Calculated properties

According to r2SCAN on HSE06 geometries, C on O's site next to a vacancy of O in bixbyite In2O3 in Ia-3 (charge +1, spin 1/2, about C1 symmetry, nucleus: In with 4 O at 2.06 to 2.30 Å and 1 C at 2.12 Å, 2.12 Å from the atom with the most spin) (remark: this charge is never the stable one; the isotropic part lacks core polarization) has a ¹¹⁵In isotropic hyperfine constant of -279 MHz and an axial component of the ¹¹⁵In hyperfine tensor, (A∥ − a$_{iso}$)/2 of 4.62 MHz.
According to r2SCAN on HSE06 geometries, interstitial O in IGZO (InGaZnO$_{4}$) in #10 (Ga and Zn ordered in rows, charge -1, spin 1/2, about Cs symmetry, nucleus: In with 6 O at 2.12 to 2.24 Å, 5.96 Å from the atom with the most spin, mean of 2 alike) (remark: this charge is never the stable one; the state is in doubt; the isotropic part lacks core polarization) has a ¹¹⁵In isotropic hyperfine constant of -8.86 MHz and an axial component of the ¹¹⁵In hyperfine tensor, (A∥ − a$_{iso}$)/2 of 1.14 MHz.